DFT results

When F in an interstitial position paired with a Hf substitutional on In in monoclinic indium gallium zinc oxide (P2/m) (an ordered alloy) is calculated with DFT-HSE06 (remark: Hf_In–F_i(+2) can rearrange into a lower defect; the host may rearrange around Hf_In–F_i(+1); Hf_In–F_i can rearrange into a lower defect), the trap level Et − Ev (2+/1+) is 0.24 eV and the trap depth Ec − Et (2+/1+) is 2.74 eV.

We ran RPA+ on r²SCAN's orbitals on Ti migration by the interstitial mechanism in BeO (wurtzite, charge +4) (remark: In r2SCAN another form that isn't compact lies up to 0.1 eV below the one that the barrier counts from; this method missed its lab check) and found that its diffusion barrier in the (0 0 1) plane is 2.11 eV.

We ran r²SCAN with HSE06 band edges on Cr on Sb's site in K2AgSb3O9 (Pn-3) (in the growth that favours it most) and found that its defect formation energy of the +1 charge state for EF at the valence band edge is 1.59 eV, its defect formation energy of the 0 charge state for EF at the valence band edge is 2.44 eV, its defect formation energy of the -1 charge state for EF at the valence band edge is 4.05 eV and its defect formation energy of the -2 charge state for EF at the valence band edge is 6.69 eV.

When the (10-1) surface of two-layer pseudowollastonite (CaSiO3) (C2/c) (ending in O over Ca, from the bulk band edges) is calculated with DFT-r2SCAN, the ionisation energy is 7.74 eV.